Q: What does r2SCAN+rVV10 give for one Ne atom in amorphous-phase GeS2 (at rest in the lowest-energy site of one cell, centered 3.33 Å from the nearest atom of the pristine glass, shortest contact Ne–S 3.34 Å) (remark: a learned potential made the glass)?
A: The harmonic wavenumber of the guest with the glass held still (highest mode) is 70 cm-1, the harmonic wavenumber of the guest with the glass held still (2nd highest mode) is 30 cm-1 and the harmonic wavenumber of the guest with the glass held still (3rd highest mode) is 30 cm-1.